When the gas-phase reaction WF₃Cl⁻ → WF₃ + Cl⁻ is calculated with ωB97M-V//ωB97X-D3(BJ) (remark: not checked against measurements; a ground state's spin is unsure), the dissociation energy at 0 K is 2.69 eV.

We ran ωB97M-V//ωB97X-D3(BJ) on the gas-phase dissociation SiMeI⁺ → SiMe + I⁺ (remark: not checked against measurements) and found that its dissociation energy at 0 K is 5.08 eV.

We ran ωB97M-V//ωB97X-D3(BJ) on the gas-phase dissociation SeMe(NCO)⁻ → Se(NCO) + CH3⁻ (remark: not checked against measurements) and found that its dissociation energy at 0 K is 3.83 eV.

We ran ωB97M-V//ωB97X-D3(BJ) on the gas-phase dissociation Ru(chd)(CO)2⁺ → Ru(chd)(CO) + CO⁺ (chd: 1,3-cyclohexadiene) (remark: not checked against measurements) and found that its dissociation energy at 0 K is 9.27 eV.